Crystal & Symmetry & Case & Method & Remark & Result \\
\hline
Mo(110), with half a layer of O in threefold hollows (2×1) & - & Si atom (bonded to O and 3 C) of intact adsorbed SiMe3(OMe), coverage 0.89 per nm² & RPBE ΔSCF on r2SCAN+rVV10 geometries & its lab check passed, but had no case like this; at best metastable, as a reacted form is lower; the hole is probably overscreened in this small cell & binding energy of the Si 2p3/2 photoemission line (zero at the Fermi level, calibrated using one measured line) 101.35 eV \\
Ni2Al3 & P-3m1 & Cu on Al's site, the 1a Al site & PBEsol + defect scattering theory & not checked against measurements & isotropic average of the dilute-limit defect resistivity per at.% 5.89 μΩ cm per at.% \\
borosilicate glass with a 4:15 molar ratio of boron to silicon (model composition Si30B8O72) & - & reaction B-O + NH3 → B-NH2 + H-O of one molecule with one B-O bond, for cleavage of one typical 1.36 Å bond between the B under attack (bound to 3 O) and the departing O (bound to 1 B and 1 Si, bond angle 145°) & r2SCAN+rVV10 & this method missed its lab check on reaction energies; the glass is a bond-switching model & Gibbs free energy of reaction at 25 °C with each gas at 1 bar 0.84 eV; Gibbs free energy of reaction at 400 °C with each gas at 1 bar 1.46 eV; Gibbs free energy of reaction at 900 °C with each gas at 1 bar 2.25 eV \\
uncharged aqueous species [MnF3(H2O)3] & - & octahedron, 2S+1 = 5 & B3LYP-D4/C-PCM with no outer waters & - & highest ν_harm 3829 cm-1 \\
Ta48Si12N40 in the amorphous state & - & melt-quench model & LDA on PBEsol geometries & a learned potential made the glass & DOS at EF 0.36 states/(eV atom) \\
the asymmetric 51.7° grain boundary (6 -8 5)/(2 0 -1) (Σ25) in fcc Cu & - & - & PBEsol + Landauer transport & the same calculation in r2SCAN missed its lab check; may not be converged & specific resistance 0.189 fΩ m²; mean reflection coefficient for electrons arriving from the (6 -8 5) grain 16.2 %; mean reflection coefficient for electrons arriving from the (2 0 -1) grain 19.2 %; specific Landauer conductance (per unit area) 0.9372 ×10¹⁵ S/m² \\
[WO(HO2)(O2)2(H2O)]- (solvent: water) & - & distorted pentagonal bipyramidal, singlet, ligand bound by 5 O, protonated at O; ligand, in any protonation state: peroxide & B3LYP-D4/C-PCM with no outer waters & a structure keeps a stray imaginary mode & highest ν_harm 3829 cm-1 \\
amorphous In-Ga-Zn-O (In:Ga:Zn = 2:1:1) & - & In atom (neighbours O at 2.07, 2.12, 2.12, 2.16 and 2.20 Å; nearest metal Zn at 3.04 Å; 4.13 Å from the defect) at interstitial H (charge 0; as H on metal; nearest metals Zn at 1.7 Å, In at 2.1 Å, Zn at 2.6 Å, In at 2.8 Å and In at 3.0 Å) & LAK on r2SCAN geometries & a learned potential made the glass; the structure isn't a minimum in HSE06; this form is never the stable one in HSE06 & atomic s spin population ρs in the PAW sphere -0.002 electrons; atomic p spin population (PAW sphere) -0.002 electrons; d-projected spin population within the atomic PAW sphere 0.001 electrons \\